Simulation summary

compound  case  theory  remark  result
Al–Cl bond cleavage (Al(CH$_3$CH(CH$_2$)CH$_3$)3Cl* → Al(CH$_3$CH(CH$_2$)CH$_3$)3* + Cl*) on the Al/Ir termination of IrAl(110)  -  harmonic transition-state theory on rev-vdW-DF2  this method missed its lab check on barriers; the saddle has no imaginary mode on a rigid slab; the barrier may be too low, as DFT didn't follow the whole path  log10 of the reverse rate constant in s⁻¹ at 300 °C, per site at unit coverages 6.2
reaction Ru(C6H6)(chd)* → Ru(cyclo[CH2CHCHCHCHCH])(C6H6)* + H* on Ru(0001)  chd: 1,3-cyclohexadiene  harmonic transition-state theory on optB88-vdW//rev-vdW-DF2  the same calculation in rev-vdW-DF2 missed its lab check on barriers; an adsorbate's ring lies on the surface, and has nearly left its metal  log10 of the reverse rate constant in s⁻¹ at 300 °C, per site at unit coverages -17.3
reaction Si2H6* → 2 SiH3* on Si-terminated PtSi(011) (axes b < a < c) precovered with 17.7 Pt per nm²  slab cell with a surface area of 1.58 nm²  harmonic transition-state theory on optB88-vdW//rev-vdW-DF2  the same calculation in rev-vdW-DF2 missed its lab check on clean surfaces' barriers; a bond is so stretched that an adsorbate may be little more than its pieces; only an estimate, as no saddle converged; may be too fast, as any rise to the separated fragments isn't counted; a reactant or product has no intact minimum  log10 of the reverse rate constant in s⁻¹ at 300 °C, per site at unit coverages -14.5
Ni(CO)$_4$(ads) → Ni(CO)$_3$(ads) + CO(ads) on Ni$_2$Al$_3$(10-11) with Al termination  -  harmonic transition-state theory on r²SCAN+rVV10//rev-vdW-DF2  the same calculation in rev-vdW-DF2 missed its lab check on barriers; a bond is so stretched that an adsorbate may be little more than its pieces  log10 of the reverse rate constant in s⁻¹ at 300 °C, per site at unit coverages 2.6
CH$_3$CH$_2$OH(a) → CH$_3$CHOH(a) + H(a) on Ir(111) precovered with 1.9 hexafluoroacetylacetonato ligands/nm²  1.61 nm² cell, hfac: hexafluoroacetylacetonate  harmonic transition-state theory on RPBE//rev-vdW-DF2  the barrier may be too high, as the path starts above the reactants' lowest state  log10 of the reverse rate constant in s⁻¹ at 300 °C, per site at unit coverages 10.5
the reaction SiH3OCH(CH3)2* → SiH2OCH(CH3)2* + H* on Si/Ti-terminated C54-TiSi2(131) (axes a < b < c)  -  harmonic transition-state theory on rev-vdW-DF2  this method missed its lab check on barriers  log10 of the reverse rate constant in s⁻¹ at 300 °C, per site at unit coverages 8.2; log10 of the probability of reaction per surface impingement from the gas at 300 °C 0.0
reaction Si$_3$H$_8$* + I* → SiH$_3$SiH$_2$SiH$_2$* + HI* on Sc/Si-terminated ScSi(010) (axes c < a < b)  -  harmonic transition-state theory on r²SCAN+rVV10//rev-vdW-DF2  the same calculation in rev-vdW-DF2 missed its lab check on barriers; an adsorbate has partly split; the path's real top is probably higher; only an estimate, as no saddle converged  log10 of the reverse rate constant in s⁻¹ at 300 °C, per site at unit coverages 8.4
the reaction Mo(NH2)I4* → Mo(NH2)I3* + I* on Mo/N-terminated β-Mo2N(001)  -  harmonic transition-state theory on RPBE//rev-vdW-DF2  the program warned about an electronic state; close to its periodic image, so may depend on the cell's size; no saddle, as the path falls straight to the products  log10 of the reverse rate constant in s⁻¹ at 300 °C, per site at unit coverages 4.0